formula  system  theory  remark  result
near-interface Ti_In after H addition in a stack of amorphous Al2O3 on (001)-oriented bixbyite In2O3  site in bixbyite In2O3, depth 3.7 Å, origin at interface 1  DFT-HSE06  one site in one model; shallow levels aren't counted  stable charge across the gap of bixbyite In2O3 2 e
gallium monophosphide (GaP)  C atom occupying a Ga lattice site, defect charge -1, C in a relaxed off-site position, scattering by free carriers excluded, 1e20 defects per cm³  r2SCAN + T-matrix and Boltzmann transport  this method missed its lab check on dopants that give free carriers; the defect's scattering is probably a little low  mean phonon-defect scattering rate from the force-constant change alone (0.5 THz) 0.015 ns⁻¹; mean phonon-defect scattering rate from the force-constant change alone (1 THz) 0.31 ns⁻¹; mean phonon-defect scattering rate from the force-constant change alone (1.5 THz) 2.5 ns⁻¹; mean phonon-defect scattering rate from the force-constant change alone (2 THz) 18 ns⁻¹; mean phonon-defect scattering rate from the force-constant change alone (3 THz) 55 ns⁻¹
gallium mononitride (GaN)  Ni in an interstitial position, charge +2, spin 1, about C3v symmetry, nucleus: N with 4 Ga at 1.99 to 2.01 Å and 1 Ni at 2.32 Å, 2.32 Å from the atom with the most spin, mean of 3 alike  DFT-HSE06  -  net p spin on the atom (in its PAW sphere) 0.049 electrons
gas-phase reaction AlH(CH3)I → Al(CH3) + HI  -  CCSD(T)//PBE0-D3(BJ)  the same calculation in ωB97M-V missed its lab check on main-group barriers; the saddle lies below the separated products  activation enthalpy at 298 K (one step) 253.1 kJ/mol
H interstitial in amorphous In-Ga-Zn-O (In:Ga:Zn = 10:1:1)  E_F at CBM, ½H2 as reference state, 177-atom structure no. 2  DD-PBE0  a learned potential made the glass; not checked against measurements  formation energy at the most stable site (charge +1) -1.49 eV; formation energy at the most stable site (charge -1, counting only the hydride at -1) 0.44 eV
amorphous Ga2O3  O atom (neighbours Ga at 1.80 Å (which has 4 O), Ga at 1.82 Å (4 O), Ga at 2.34 Å (4 O); 3.01 Å from the defect) at an O vacancy (charge 0; the missing O was bonded to 3 Ga; nearest metals Ga at 1.1 Å, Ga at 1.7 Å, Ga at 2.6 Å, Ga at 3.1 Å and Ga at 3.5 Å)  HSE06 ΔSCF on r2SCAN geometries  not checked against measurements; a learned potential made the glass  core-level O 1s binding-energy shift (relative to its element's mean in the defect-free film) -0.68 eV
the reaction Al(C2H5)I2* → AlI2* + C2H5* on Al-terminated Al3Ti(110)  -  rev-vdW-DF2  this method missed its lab check  activation barrier from the adsorbed reactant 0.32 eV; energy of the transition state relative to the gas-phase reactant -1.75 eV
gas-phase reaction Ru(EtCp)2 + H2 → Ru(EtCp)H + EtCpH  -  transition-state theory on ωB97M-V//PBE0-D3(BJ)  not checked against measurements; the saddle lies below the separated products; oxidative addition wasn't searched  log10 of the rate per molecule in s⁻¹ under 100 Pa of the co-reactant (200 °C) -27.1; log10 of the rate per molecule in s⁻¹ under 100 Pa of the co-reactant (300 °C) -21.5; log10 of the rate per molecule in s⁻¹ under 100 Pa of the co-reactant (400 °C) -17.6